{"formula": "In2 Pd8 Sn1", "sg": "No. 12", "xc": "r²SCAN", "average Bader volume of Pd [Å^3]": 16.6, "average Bader volume of In [Å^3]": 15.0, "average Bader volume of Sn [Å^3]": 15.8}
{"formula": "C1 Ge2 La2 Ru2", "sg": "No. 12", "xc": "r²SCAN", "average Bader volume of La [Å^3]": 22.0, "average Bader volume of Ru [Å^3]": 19.4, "average Bader volume of Ge [Å^3]": 21.6, "average Bader volume of C [Å^3]": 12.5}
{"formula": "Ni2GeSi", "sg": "P21/m", "xc": "r²SCAN", "average Bader volume of Ni [Å^3]": 12.0, "average Bader volume of Ge [Å^3]": 14.3, "average Bader volume of Si [Å^3]": 12.1}
{"formula": "BaHgUBr6", "sg": "P-31c", "xc": "r²SCAN+rVV10", "average Bader volume of Ba [Å^3]": 29.7, "average Bader volume of Hg [Å^3]": 43.3, "average Bader volume of U [Å^3]": 20.3, "average Bader volume of Br [Å^3]": 42.6}
{"formula": "Ag1 Au1 Ba1 Ge1 Se4", "sg": "No. 5", "xc": "r²SCAN+rVV10", "average Bader volume of Ag [Å^3]": 22.4, "average Bader volume of Ba [Å^3]": 27.9, "average Bader volume of Au [Å^3]": 26.2, "average Bader volume of Ge [Å^3]": 15.2, "average Bader volume of Se [Å^3]": 31.0}
{"formula": "rock-salt TiC", "xc": "r²SCAN", "average Bader volume of Ti [Å^3]": 7.8, "average Bader volume of C [Å^3]": 12.5}
{"formula": "C15H16AlN3O", "sg": "No. 2", "xc": "r²SCAN+rVV10", "average Bader volume of N [Å^3]": 11.8, "average Bader volume of H [Å^3]": 7.0, "average Bader volume of Al [Å^3]": 4.1, "average Bader volume of C [Å^3]": 10.6, "average Bader volume of O [Å^3]": 14.2}
{"formula": "Ge1 Sb2 Sc6 Se3", "sg": "No. 12", "xc": "r²SCAN", "average Bader volume of Sc [Å^3]": 11.8, "average Bader volume of Ge [Å^3]": 31.6, "average Bader volume of Sb [Å^3]": 36.0, "average Bader volume of Se [Å^3]": 31.0}